[LAK] Mo₂RhCoAl₄ (R3̄m, rhombohedral), under 12 GPa: magnetic moment = 0.6 μB per atom
[DFT (PBEsol)] AuAgAl₄ (Cccm, orthorhombic): density = 6.647 g/cm³, mean distance to the nearest neighbour = 2.656 Å, lattice constant a = 5.361 Å, lattice constant b = 8.687 Å, lattice constant c = 8.856 Å, mean distance from the Ag site to its 10 nearest neighbours = 2.716 Å
[DFT (PBEsol)] Pb₂HfNbO₆ (P4/mmm, tetragonal): lattice constant a = 4.075 Å, lattice constant c = 8.146 Å, density = 9.600 g/cm³, mean distance to the nearest neighbour = 2.193 Å, shortest distance from Hf to its first shell of neighbours = 2.037 Å, longest distance from Hf to its first shell of neighbours = 2.074 Å
[DFT (PBEsol)] Sr₄PtO₆ (R3̄c, rhombohedral), uniaxially strained by +2% along [11̄00], zero transverse strain: energy relative to the unstrained cell = 2.533 meV/atom, uniaxial stress, positive in tension = 3.016 GPa
[r2SCAN meta-GGA] moly disulfide, atomically thin sheet, strained +2.4% along both in-plane axes: electron affinity = 4.8 eV
[DFT (PBE)] C15 MgZn2 (Fd-3m): density of states at the Fermi level = 0.249 states/eV per atom
[DFT-LDA] tin(IV) oxide (P3₂21, trigonal): lowest optical phonon at the zone centre (negative if imaginary) = 106.2 cm⁻¹, mean electronic relative permittivity = 4.448, long-wavelength refractive index (mean over directions) = 2.109; vs experiment: SnO2 (P42/mnm): electronic permittivity 4.1 (approximate value), refractive index 1.997 (at 589 nm)
[DFT (PBEsol)] Zr₂SiPb (Pmn2₁, orthorhombic), -1% [010] uniaxial strain: longest distance from Si to its first shell of neighbours = 2.834 Å, mean transverse strain = 0.316 %